Computed values

low-cristobalite SiO2(101) with 4.9 single silanol groups per square nanometre, reaction Sn-O-H* + Hf(NMe2)4 → Sn-O-Hf(NMe2)3* + HNMe2 (next cycle's ligand exchange; following O-H* + SnCl4 → O-SnCl3* + HCl and then O-SnCl3* + H2O → O-SnCl2(OH)* + HCl and then O-SnCl2(OH)* + H2O → O-SnCl(OH)2* + HCl and then O-SnCl(OH)2* + H2O → O-Sn(OH)3* + HCl; the grafted Sn is bonded to one O and one OH of the surface), surface supercell of 1.63 nm² | r2SCAN+rVV10 (remark: other bonds change too) | new Hf-O bond length in the product: 1.95 Å
hydroxylated HfO2 (monoclinic) (-111), 2.3 terminal + 2.3 bridging OH/nm^2, reaction OH* + MeSO3H → O3SMe* + H2O (surface group's replacement), surface supercell of 1.31 nm² | r2SCAN+rVV10 | new Hf-O bond length in the product: 2.21 Å